Calculated properties

| Crystal | Space group | System | Method | Remark | Result |
|---|---|---|---|---|---|
| GeSi3C3Sn | Amm2 | - | DFT (PBEsol) | without LO-TO splitting | top optical phonon 756 cm-1 |
| Al2CrHf3C2 | No. 156 | neutral interstitial O, 32-atom simulation cell, with respect to the elemental phases | r2SCAN meta-GGA | - | defect formation energy -4.4 eV |